Computed values

Ca3TeSe2 (P21/m); r2SCAN; crystallographic density D_x: 3.99 g/cm³; energy above the convex hull of competing phases: 20 meV atom⁻¹; cohesive energy: 4.43 eV atom⁻¹